PBE+D3(BJ) gives 6H-cadmium diiodide (P-3m1, no. 164) (+3% biaxial strain in the (0001) plane, other dimensions held) an average distance from each atom to its closest neighbor of 3.032 Å, a shortest bond length from Cd to its first coordination sphere of 3.032 Å and a maximum first-shell bond length around cadmium of 3.032 Å.

PBEsol gives SrMnSbF (P4/nmm, no. 129) (+3% uniaxial strain along [001], other dimensions held) a theoretical minimum direct band gap of 0.491 eV.

PBEsol predicts that RbPb2AsBr2 (P-6m2, no. 187) has an E_f of -0.8 eV per atom.

PET-OMAD-S (machine-learned potential) predicts that Ga3AlAs3Sb (Pmm2, no. 25) has a K0 of 58 GPa.